DFT results

At the transition-state theory on r²SCAN+rVV10 level, tetrakis(dimethylamido)hafnium adsorbed on a full inhibitor layer of pinacolborane (bound by HBpin + H* → BC6H12O2* + H2; 3.3 per nm²) on amorphous HfO2 surface bearing 6.7 OH groups per nm² (1.19 nm² periodic slab model) (remark: not checked against measurements; one patch of a glass that a learned potential made; with estimated vibrations) shows a log10 of the rate constant of molecular desorption in s⁻¹ (150 °C) of 12.4.
At the transition-state theory on rev-vdW-DF2//r²SCAN+rVV10 level, bis(ethylcyclopentadienyl)ruthenium adsorbed on a full inhibitor layer of phenylphosphonic acid (bound by PhPO3H2 + OH* → PC6H6O3* + H2O; 3.4 per nm²), less one molecule per cell, on amorphous SiO2 surface bearing 4.1 OH groups per nm² (1.45 nm² periodic slab model) (remark: not checked against measurements; one patch of a glass that a learned potential made; the slab has a lower form; with estimated vibrations) shows a log10 of the rate constant of molecular desorption in s⁻¹ (150 °C) of 11.9.
At the transition-state theory on rev-vdW-DF2//r²SCAN+rVV10 level, H2 adsorbed on a full inhibitor layer of 1,3-dimethylimidazol-2-ylidene (bound by IMe → C5H7N2* + ½ H2; 3.4 per nm²) on clean TiN(100) surface (1.78 nm² periodic slab model) (remark: r2SCAN+rVV10 missed its lab check on layers' densities and losses) shows a log10 of the rate constant of molecular desorption in s⁻¹ (350 °C) of 13.0 and a log10 of the rate constant of molecular desorption in s⁻¹ (450 °C) of 13.0.